Calculated properties

## tetragonal SnHgAs2 (#122), temperature: 300, grain: 20
Boltzmann equation in PBEsol results
average phonon linewidth-to-frequency ratio at 300 K from the Boltzmann transport equation with PBEsol: 2.00 %
fraction of lattice thermal conductivity due to wave-like tunneling at 300 K from the Boltzmann transport equation with PBEsol: 5.35 %

## Ga4GeSb2Te (I-42m), temperature: 300
Boltzmann equation in PBEsol results
average phonon linewidth-to-frequency ratio at 300 K from the Boltzmann transport equation with PBEsol: 0.91 %
fraction of lattice thermal conductivity due to wave-like tunneling at 300 K from the Boltzmann transport equation with PBEsol: 0.90 %

## kesterite SnZnAg2Te4, temperature: 300
Boltzmann equation in PBEsol results
average phonon linewidth-to-frequency ratio at 300 K from the Boltzmann transport equation with PBEsol: 3.37 %
fraction of lattice thermal conductivity due to wave-like tunneling at 300 K from the Boltzmann transport equation with PBEsol: 3.40 %

## spinel Ni2GeO4, temperature: 300
Boltzmann equation in PBEsol results
average phonon linewidth-to-frequency ratio at 300 K from the Boltzmann transport equation with PBEsol: 0.97 %
fraction of lattice thermal conductivity due to wave-like tunneling at 300 K from the Boltzmann transport equation with PBEsol: 2.35 %

## trirutile TiLi2F6, temperature: 300, grain: 20
Boltzmann equation in PBEsol results
average phonon linewidth-to-frequency ratio at 300 K from the Boltzmann transport equation with PBEsol: 9.12 %

## orthorhombic Ga4Ca2Si5O18 (#66), temperature: 300
Boltzmann equation in PBEsol results
average phonon linewidth-to-frequency ratio at 300 K from the Boltzmann transport equation with PBEsol: 2.64 %
fraction of lattice thermal conductivity due to wave-like tunneling at 300 K from the Boltzmann transport equation with PBEsol: 23.36 %